Computed values

DFT (PBEsol) gives Al on Zr's site in monoclinic ZrO2 (space group P21/c) (charge -1) an Al self-force constant along the softest principal axis of 9.1 eV/Å², an on-site IFC of Al (intermediate axis) of 10.6 eV/Å² and an on-site force constant of Al along the stiffest direction of 15.2 eV/Å². HSE06 hybrid DFT gives Al in an interstitial position (Al_i) in Ge (net charge +1 e) (remark: from a small supercell, whose images affect the defect strongly) an on-site IFC of Al (isotropic) of 6.1 eV/Å². DFT (PBEsol) gives interstitial Al in beta-Si3N4 (space group P63/m) (charge +3) an Al self-force constant along the softest principal axis of 4.4 eV/Å², an on-site IFC of Al (intermediate axis) of 6.6 eV/Å² and an on-site force constant of Al along the stiffest direction of 6.6 eV/Å². r2SCAN meta-GGA gives Al in an interstitial position (Al_i) in MgO (net charge +3 e) an on-site IFC of Al (isotropic) of 41.6 eV/Å².